First-principles data

Crystal  Space group  Case  Method  Result
EuRe2B6  Immm  -  PBE  ΔHf -0.37 eV per atom
3R-MoS2  R3m  -  DD-r2SCANH with spin-orbit coupling  bandgap difference (lowest direct − fundamental, DD-r2SCANH) 0.67 eV
Cu3TiO4  P-1  -  r²SCAN  largest local moment 0.61 μB; μ0M 0.00 T
Sn2(PO4)I  Ama2  -  r2SCAN+rVV10  volume per atom 20.3 Å³/atom
InAlF4  P6222  -  PBE  density ρ 2.41 g cm⁻³; energy relative to competing phases 54 meV per atom; cohesive energy 4.59 eV per atom
LuAlO3  P63/mmc  -  HSE06  calculated E_gap 5.27 eV
Cs2CdIBr3  P21/m  -  r²SCAN  ΔHf -1.59 eV per atom
SrRu2As2  I4/mmm  -  r²SCAN  K0 84 GPa
MgIr5Be2B2  Cmmm  -  r²SCAN  net spin moment 0.00 μB per atom
MgNi2O4  Imma  -  r2SCAN+U  density ρ 4.91 g cm⁻³
BiMnO3  C2/c  double counting: following, kelvin: 600  PBEsol+DMFT at 600 K  proportion of states on the magnetic ions at that gap's poorer edge 67 %
LiBO2  R32  -  r²SCAN  net spin moment 0.00 μB per atom